Computed values

compound & space group & system & method & remark & result \\
\hline
m-HfO$_2$ & - & C substituting for O (CO), on O bonded to 4 Hf at 2.20 Å on average, magnetization 1 μB per cell at charge -1 and 0 μB per cell at charge -2 & DFT-r2SCAN & one charge is never the lowest (negative U) & mass-weighted lattice relaxation ΔQ between the -1 and -2 charge states 2.41 amu^½ Å; largest shift in atomic position between the relaxed -1 and -2 charge states 0.10 Å \\
4H-SiC & P63mc & interstitial Co, net spin 2 μB at charge +1 and 1 μB at charge 0, in a metastable form at charge +1 & DD-r2SCAN & one charge is never the lowest (negative U) & mass-weighted lattice relaxation ΔQ between the +1 and 0 charge states 1.86 amu^½ Å; largest shift in atomic position between the relaxed +1 and 0 charge states 0.20 Å \\
c-Si & - & Te substitutional (TeSi), M$_{tot}$ = 0 μ_B at q = +2, M$_{tot}$ = 1 μ_B at q = +1 & DFT-HSE06 & - & mass-weighted lattice relaxation ΔQ between the +2 and +1 charge states 0.40 amu^½ Å; largest shift in atomic position between the relaxed +2 and +1 charge states 0.03 Å \\
beta-Si3N4 & P63/m & P on N's site, on the N site with 3 Si neighbours at a mean 1.74 Å, net spin 1 μB at charge -1 and 0 μB at charge -2, in a metastable form at charge -2 & DD-r2SCAN & one charge is never the lowest (negative U) & mass-weighted lattice relaxation ΔQ between the -1 and -2 charge states 2.50 amu^½ Å; largest shift in atomic position between the relaxed -1 and -2 charge states 0.25 Å \\
quartz (SiO$_2$) & P3$_2$21 & C interstitial defect (C$_{\mathrm{i}}$), M$_{tot}$ = 1 μ_B at q = +1, M$_{tot}$ = 0 μ_B at q = 0 & DFT-HSE06 & one charge is never the lowest (negative U); the same atoms are lower as another defect & mass-weighted lattice relaxation ΔQ between the +1 and 0 charge states 1.57 amu^½ Å; largest shift in atomic position between the relaxed +1 and 0 charge states 0.12 Å \\
monoclinic InGaZnO$_4$ & P2/m & P substituting for O (PO), cation-ordered structure, O site coordinated by 2 Ga + 2 Zn, average distance 2.03 Å, total magnetic moment 1 μB for q = 0 and 0 μB for q = -1, metastable configuration for q = -1 & DFT-HSE06 & one charge is never the lowest (negative U) & mass-weighted lattice relaxation ΔQ between the 0 and -1 charge states 5.14 amu^½ Å; largest shift in atomic position between the relaxed 0 and -1 charge states 0.41 Å \\
wurtzite GaN & - & P substituting for N (PN), M$_{tot}$ = 1 μ_B at q = +1, M$_{tot}$ = 0 μ_B at q = 0 & HISS & - & mass-weighted lattice relaxation ΔQ between the +1 and 0 charge states 1.41 amu^½ Å; largest shift in atomic position between the relaxed +1 and 0 charge states 0.10 Å \\